Computed values

[r²SCAN] diffusion of the interstitial C along the coincidence interface of tetragonal WSi2(110) with Ti-terminated TiN(111), periodic interface cell with 4:9 surface cells, 0.2° between the lattices, TiN strain 1.2% × 0.4% (remark: this method missed its lab check; an idealized interface): E_seg relative to the same defect in bulk WSi2 (negative = bound) = -3.89 eV
[ωB97M-V//ωB97X-D3(BJ)] gaseous V(SiH3)Cl3, name: trichloro(silyl)vanadium: V-centred 3d character of the orbital holding the additional electron in the structurally relaxed anion = 82 %, Cl-centred 3p character of the orbital holding the additional electron in the structurally relaxed anion = 15 %, root-mean-square radius of the excess electron's orbital at the optimized anion geometry = 1.3 angstrom